Computed values

rhombohedral CdCN₂ [R3̄m] (biaxially strained by +3% in the (112̄0) plane) was studied in r2SCAN, where its lowest optical phonon at the zone centre (negative if imaginary) equals 142.9 cm⁻¹.
ZrSe [P-6m2] (on the lattice of ZrTe) was studied in HSE06, where its lowest optical phonon at the zone centre (negative if imaginary) equals 134.1 cm⁻¹.
InGaAl2Sb4 [Amm2] was studied in r2SCAN, where its lowest optical phonon at the zone centre (negative if imaginary) equals 38.02 cm⁻¹, its mean lattice thermal conductivity at 300 K equals 19.63 W/(m K) and its mean lattice thermal conductivity at 300 K with a single isotope of each element equals 19.86 W/(m K).
Within LDA, chalcopyrite ZnSnAs₂ (biaxially strained by -1% in the (001) plane) is found to have a lowest optical phonon at the zone centre (negative if imaginary) of 63.25 cm⁻¹.
Within r2SCAN, KInO2 [R-3m] is found to have a lowest optical phonon at the zone centre (negative if imaginary) of 115.7 cm⁻¹, a mean electronic relative permittivity of 3.602, a long-wavelength refractive index (mean over directions) of 1.898 and a birefringence (extraordinary less ordinary index) of -0.169.
Within PET-OMat-S (machine-learned potential), hexagonal Si₃Sb₄ [P6₃/m] is found to have a lowest optical phonon at the zone centre (negative if imaginary) of -55.35 cm⁻¹.
Within PET-OMat-S (machine-learned potential), IrCu [P4mm] is found to have a lowest optical phonon at the zone centre (negative if imaginary) of 59.71 cm⁻¹.
orthorhombic HfTa₂NbC₄ [Pmmm] was studied in PET-OMAD-S (machine-learned potential), where its lowest optical phonon at the zone centre (negative if imaginary) equals 85.86 cm⁻¹.
Within PBEsol, trigonal KNaZn₂Sb₂ [P3̄m1] is found to have a lowest optical phonon at the zone centre (negative if imaginary) of 36.90 cm⁻¹.
Within PET-OMat-S (machine-learned potential), hexagonal NbPtSi [P6₃mc] is found to have a lowest optical phonon at the zone centre (negative if imaginary) of 86.38 cm⁻¹.
Within r2SCAN, NiAs-type ScTe (+1.5% strain applied along the [112̄0] axis) is found to have a lowest optical phonon at the zone centre (negative if imaginary) of 118.5 cm⁻¹.
tetragonal CaCo₂SiGa [I4mm] (same cell size and shape as CaCo₂SiSb) was studied in PBEsol, where its lowest optical phonon at the zone centre (negative if imaginary) equals 146.5 cm⁻¹.
KScMnCl6 [P312] was studied in MACE-MPA-0 (machine-learned potential) (remark: doubtful: it relaxed to a cell whose proportions differ from the given one's by over 8%), where its lowest optical phonon at the zone centre (negative if imaginary) equals -66.36 cm⁻¹.
Within MACE-MPA-0 (machine-learned potential), orthorhombic TiVP [Pmmn] (remark: doubtful) is found to have a lowest optical phonon at the zone centre (negative if imaginary) of 187.2 cm⁻¹.
Within PBEsol, AlB2-type CaSi₂ [P6/mmm] (pressurized to 2.5 GPa) is found to have a lowest optical phonon at the zone centre (negative if imaginary) of 64.13 cm⁻¹.
Within r2SCAN, rhombohedral YSc₂AlN₄ [R3̄m] is found to have a lowest optical phonon at the zone centre (negative if imaginary) of 136.4 cm⁻¹.
Within HSE06, Rb2AuCuTe2 [C2/m] is found to have a lowest optical phonon at the zone centre (negative if imaginary) of 15.30 cm⁻¹.
monoclinic In₂Ga₂SSe₃ [Pm] (biaxially strained by -2% in the (001) plane) was studied in r2SCAN+D3(BJ), where its lowest optical phonon at the zone centre (negative if imaginary) equals 48.71 cm⁻¹.
Within r2SCAN, Ni2CuAl [I4/mmm] is found to have a lowest optical phonon at the zone centre (negative if imaginary) of 199.1 cm⁻¹.
Within PET-MAD-S 1.6 (machine-learned potential), hexagonal Nb₄AuSiC₂ [P6̄m2] is found to have a lowest optical phonon at the zone centre (negative if imaginary) of 76.40 cm⁻¹.
Within r2SCAN, Ti6N [P-31m] is found to have a lowest optical phonon at the zone centre (negative if imaginary) of 171.6 cm⁻¹.
orthorhombic PtPd₅GeSi₂ [Amm2] was studied in MACE-MPA-0 (machine-learned potential), where its lowest optical phonon at the zone centre (negative if imaginary) equals 33.49 cm⁻¹.
cubic Ag₃Ga [Pm3̄m] was studied in r2SCAN, where its lowest optical phonon at the zone centre (negative if imaginary) equals 84.41 cm⁻¹.
triclinic ScPOTeSe₂ [P1] was studied in PBEsol, where its lowest optical phonon at the zone centre (negative if imaginary) equals 61.40 cm⁻¹.